First-principles data

At the LDA level, Al₆As₄InSb₃ (space group C2/m) shows a mean density of states in a window of roughly ±0.4 eV centred on EF of 0.367 states/eV per atom.
According to PBEsol, AuLaS₃Sr (space group Cmcm) has an ε(0) of 17.
According to PET-OMat-S (machine-learned potential), IrPt2 (space group Immm) has a frequency of the lowest Γ-point optical mode (negative values denote imaginary frequencies) of 97.22 cm⁻¹.
At the vdW-DF2 level, cubic double perovskite Ba₂BiLuO₆ shows a calculated smallest direct gap of 1.046 eV.